DFT results

hydrogen-containing amorphous carbon (36 at.% H, cell formula C96H54), reaction C=C + HCl → C(Cl)-CH of one molecule with one C=C bond, at one 1.34 Å bond picked for a low transition state, with the attacked C bonded to 3 C, and the double bond's other C to 1 H and 2 C at angles of 119° and 126° to the bond, with the molecule beside it, before it reacts by r²SCAN+rVV10 (remark: the glass is a bond-switching model) => Bader charge on the attacked C atom -0.16 e, Bader partial charge on the other double-bond C -0.01 e, Bader effective charge of the Cl atom originating from the molecule -0.43 e, Bader charge q(H) of the transferred atom 0.34 e